{"compound": "MgZrZn6", "space_group": "Amm2", "method": "r²SCAN", "plasma frequency ωp [eV]": 4.63, "√⟨v_F²⟩ [×10⁵ m/s]": 6.37, "electrical resistivity times electron MFP [×10⁻¹⁶ Ω m²]": 15.6, "lowest free-carrier plasma energy [eV]": 4.31, "plasma frequency along the direction where it is highest [eV]": 5.20, "resistivity–mean free path product along the best axis [×10⁻¹⁶ Ω m²]": 12.0}
{"compound": "Cr2Pt5Al", "space_group": "Pbam", "method": "r²SCAN", "plasma frequency ωp [eV]": 2.82, "√⟨v_F²⟩ [×10⁵ m/s]": 2.65, "electrical resistivity times electron MFP [×10⁻¹⁶ Ω m²]": 20.2, "lowest free-carrier plasma energy [eV]": 2.62, "plasma frequency along the direction where it is highest [eV]": 2.99, "resistivity–mean free path product along the best axis [×10⁻¹⁶ Ω m²]": 18.5}
{"compound": "ordered In0.25Ga0.5Al0.25", "space_group": "Pmmm", "method": "r²SCAN", "plasma frequency ωp [eV]": 9.59, "√⟨v_F²⟩ [×10⁵ m/s]": 13.3, "electrical resistivity times electron MFP [×10⁻¹⁶ Ω m²]": 7.57, "lowest free-carrier plasma energy [eV]": 9.34, "plasma frequency along the direction where it is highest [eV]": 10.06, "resistivity–mean free path product along the best axis [×10⁻¹⁶ Ω m²]": 6.89}
{"compound": "ordered W0.25Mo0.75Fe2", "space_group": "R3m", "method": "r²SCAN", "plasma frequency ωp [eV]": 3.75, "√⟨v_F²⟩ [×10⁵ m/s]": 2.58, "electrical resistivity times electron MFP [×10⁻¹⁶ Ω m²]": 9.90, "lowest free-carrier plasma energy [eV]": 3.59, "plasma frequency along the direction where it is highest [eV]": 3.83, "resistivity–mean free path product along the best axis [×10⁻¹⁶ Ω m²]": 9.53}
{"compound": "ordered Sr1.5Ca1.5Ga2", "space_group": "Amm2", "method": "r²SCAN", "plasma frequency ωp [eV]": 2.56, "√⟨v_F²⟩ [×10⁵ m/s]": 3.10, "electrical resistivity times electron MFP [×10⁻¹⁶ Ω m²]": 25.3, "lowest free-carrier plasma energy [eV]": 2.09, "plasma frequency along the direction where it is highest [eV]": 2.94, "resistivity–mean free path product along the best axis [×10⁻¹⁶ Ω m²]": 21.1}
{"compound": "La5Ru2Pt2", "space_group": "Cmce", "method": "r²SCAN", "plasma frequency ωp [eV]": 2.23, "√⟨v_F²⟩ [×10⁵ m/s]": 2.67, "electrical resistivity times electron MFP [×10⁻¹⁶ Ω m²]": 29.1, "lowest free-carrier plasma energy [eV]": 2.12, "plasma frequency along the direction where it is highest [eV]": 2.33, "resistivity–mean free path product along the best axis [×10⁻¹⁶ Ω m²]": 26.7}
{"compound": "Co4Ir3", "space_group": "Immm", "method": "r²SCAN", "plasma frequency ωp [eV]": 4.16, "√⟨v_F²⟩ [×10⁵ m/s]": 2.73, "electrical resistivity times electron MFP [×10⁻¹⁶ Ω m²]": 8.65, "lowest free-carrier plasma energy [eV]": 2.24, "plasma frequency along the direction where it is highest [eV]": 5.36, "resistivity–mean free path product along the best axis [×10⁻¹⁶ Ω m²]": 5.57}
{"compound": "Mg5Zr", "space_group": "C2/m", "method": "r²SCAN", "plasma frequency ωp [eV]": 4.20, "√⟨v_F²⟩ [×10⁵ m/s]": 5.75, "electrical resistivity times electron MFP [×10⁻¹⁶ Ω m²]": 17.2, "lowest free-carrier plasma energy [eV]": 3.44, "plasma frequency along the direction where it is highest [eV]": 4.86, "resistivity–mean free path product along the best axis [×10⁻¹⁶ Ω m²]": 11.8}
{"compound": "La4SnSb2Te", "space_group": "I-4m2", "method": "r2SCAN+rVV10", "plasma frequency ωp [eV]": 1.46, "√⟨v_F²⟩ [×10⁵ m/s]": 4.19, "electrical resistivity times electron MFP [×10⁻¹⁶ Ω m²]": 101, "lowest free-carrier plasma energy [eV]": 1.45, "plasma frequency along the direction where it is highest [eV]": 1.47, "resistivity–mean free path product along the best axis [×10⁻¹⁶ Ω m²]": 96.0}
{"compound": "MgHfZr2", "space_group": "R-3m", "method": "r²SCAN", "plasma frequency ωp [eV]": 4.13, "√⟨v_F²⟩ [×10⁵ m/s]": 3.79, "electrical resistivity times electron MFP [×10⁻¹⁶ Ω m²]": 11.4, "lowest free-carrier plasma energy [eV]": 2.38, "plasma frequency along the direction where it is highest [eV]": 4.76, "resistivity–mean free path product along the best axis [×10⁻¹⁶ Ω m²]": 8.53}
{"compound": "SrPt", "space_group": "P6_3/mmc", "method": "r²SCAN", "plasma frequency ωp [eV]": 3.30, "√⟨v_F²⟩ [×10⁵ m/s]": 5.65, "electrical resistivity times electron MFP [×10⁻¹⁶ Ω m²]": 27.7, "lowest free-carrier plasma energy [eV]": 2.36, "plasma frequency along the direction where it is highest [eV]": 4.63, "resistivity–mean free path product along the best axis [×10⁻¹⁶ Ω m²]": 14.7}
{"compound": "Ti2MnCoPt2Al2", "space_group": "P-4m2", "method": "r²SCAN", "plasma frequency ωp [eV]": 1.34, "√⟨v_F²⟩ [×10⁵ m/s]": 2.56, "electrical resistivity times electron MFP [×10⁻¹⁶ Ω m²]": 71.8, "lowest free-carrier plasma energy [eV]": 0.95, "plasma frequency along the direction where it is highest [eV]": 1.49, "resistivity–mean free path product along the best axis [×10⁻¹⁶ Ω m²]": 58.3}